Calculated properties

GGA-PBEsol run on Nb4Cr4CN3 (Amm2), Cl(N) defect (site 2 of 2), 1/6 substitution finished: substitution energy E_sub = 4.7 eV
r²SCAN run on scheelite-type BaWO4 (I41/a), Cs substituting for Ba, 1 in 4 finished: substitution energy E_sub = 6.2 eV
r²SCAN+SOC run on HfZr7N8 (C2/m), Se substituting for N (site 4 of 4), 1 in 24 (remark: doubtful: it includes the strain energy of another functional's geometry) finished: substitution energy E_sub = 4.0 eV
HSE run on Mg5Zn3 (C2/m), Ga(Zn) defect (next to 8 Mg and 4 Zn), 1/12 substitution (remark: doubtful) finished: substitution energy E_sub = -0.1 eV
r²SCAN run on Sr2MgPt2Sn3 (Cm), Bi(Sn) defect (site 3 of 3), 1/12 substitution finished: substitution energy E_sub = 0.5 eV
r²SCAN run on Cd4Zn2STe5 (Cm), Sb substituting for Te (site 1 of 5), 1 in 15 finished: substitution energy E_sub = 1.8 eV
HSE run on Pb3Sn2HgTe6 (Pm), Sb(Te) defect (next to 5 Pb and 1 Sn), 1/12 substitution (remark: doubtful: it includes the strain energy of another functional's geometry) finished: substitution energy E_sub = 1.2 eV
PET-OMAD-S (machine-learned potential) run on Mg4La2IrRh (Amm2), Ca(Mg) defect (next to 2 Ir, 5 La, 4 Mg and 1 Rh), 1/12 substitution finished: substitution energy E_sub = 0.4 eV
DFT-LDA run on LaMnAl11 (P-1), Ni(Al) defect (next to 10 Al), 1/22 substitution (remark: doubtful: it includes the strain energy of another functional's geometry) finished: substitution energy E_sub = -1.5 eV
HSE run on TaWMo3N5 (P3m1), Cr substituting for W, 1 in 4 (remark: doubtful) finished: substitution energy E_sub = -1.2 eV
r²SCAN+SOC run on Hf2PdAu3 (P4mm), Ti substituting for Hf (next to 9 Au and 1 Pd), 1 in 8 (remark: doubtful: it includes the strain energy of another functional's geometry) finished: substitution energy E_sub = 0.5 eV
GGA-PBEsol run on Au5GaSn4 (P1), In(Sn) defect (site 2 of 4), 1/12 substitution finished: substitution energy E_sub = 0.0 eV